DFT results

With rev-vdW-DF2, we obtain for FePtP (space group P4/nmm) a density of states within about 0.2 eV of the Fermi energy of 0.895 states/eV per atom.
Calculations on NiInCu₂ (space group I4̄m2) with r2SCAN+rVV10 yield a density of states within about 0.2 eV of the Fermi energy of 0.435 states/eV per atom, a ⟨v_F⟩ of 7.453 10⁵ m/s, a polarization-averaged intraband plasma energy of 7.351 eV, an intraband plasma frequency ω_p (E ∥ ab) of 6.980 eV, a ħω_p,c of 8.043 eV and a direction-averaged ρλ of 7.454 10⁻¹⁶ Ω m².
Calculations on TiNbSnC (space group P3̄m1) with optB88-vdW yield a density of states within about 0.2 eV of the Fermi energy of 0.530 states/eV per atom.
With SOGGA, we obtain for SnCuGe (space group F4̄3m) (remark: doubtful) a density of states within about 0.2 eV of the Fermi energy of 0.507 states/eV per atom and a ⟨v_F⟩ of 9.800 10⁵ m/s.
With rVV10, we obtain for Ga₅N₄ (space group R3̄m) a density of states within about 0.2 eV of the Fermi energy of 0.075 states/eV per atom.
Calculations on Pt4SiGe3 (space group Pmm2) with PBEsol yield a density of states within about 0.2 eV of the Fermi energy of 0.828 states/eV per atom.
Calculations on ZnGePAs (space group R3m) with HSE06 yield a density of states within about 0.2 eV of the Fermi energy of 0.012 states/eV per atom.
With HISS, we obtain for AgTeF6 (space group Fm-3m) a density of states within about 0.2 eV of the Fermi energy of 0.235 states/eV per atom.
Calculations on NiAs-type ScTe (space group P6₃/mmc) (uniaxially strained by -2% along [11̄00]) with r2SCAN yield a density of states within about 0.2 eV of the Fermi energy of 0.764 states/eV per atom, a ⟨v_F⟩ of 3.117 10⁵ m/s and a uniaxial stress (+ tensile, − compressive) of -1.436 GPa.
Calculations on Hf₂Pt₃ (space group I4/mmm) with HSE06 yield a density of states within about 0.2 eV of the Fermi energy of 0.355 states/eV per atom.
Calculations on BaCa₃Pd (space group Pm3̄m) with LAK (remark: doubtful) yield a density of states within about 0.2 eV of the Fermi energy of 0.796 states/eV per atom.
Calculations on BaAl (space group Imma) with rev-vdW-DF2 yield a density of states within about 0.2 eV of the Fermi energy of 0.641 states/eV per atom and a ⟨v_F⟩ of 4.946 10⁵ m/s.
Calculations on Zr3MoW2Si3 (space group Amm2) with optB86b-vdW yield a density of states within about 0.2 eV of the Fermi energy of 1.019 states/eV per atom.
Calculations on B2 VRu (space group Pm3̄m) with GW (G0W0 from PBEsol) yield a density of states within about 0.2 eV of the Fermi energy of 1.681 states/eV per atom and a ⟨v_F⟩ of 2.650 10⁵ m/s.
Calculations on Mg₂AsH (space group R3̄m) with r2SCAN yield a density of states within about 0.2 eV of the Fermi energy of 0.052 states/eV per atom.
With LDA (VWN), we obtain for Ti₂WNi (space group Fm3̄m) a density of states within about 0.2 eV of the Fermi energy of 0.513 states/eV per atom and a ⟨v_F⟩ of 3.061 10⁵ m/s.